Calculated properties

DFT (r2SCAN) predicts that a Ga atom (bonded to 4 O; 3.61 Å from the defect) at an O vacancy (charge 0; the missing O was bonded to 3 In; nearest metals In at 1.7 Å, In at 2.1 Å, In at 2.4 Å, Ga at 2.9 Å and Ga at 3.5 Å) in a-InGaZnO4 (cooling rate 3 K/ps) (remark: not checked against measurements; a learned potential made the glass; with the core hole its sign may differ) has a ΔE_B(Ga 1s, initial state) with respect to the pristine-film Ga average of 0.04 eV and an initial-state Ga 1s core-level binding energy shift relative to the same atom in the defect-free structure of 0.04 eV.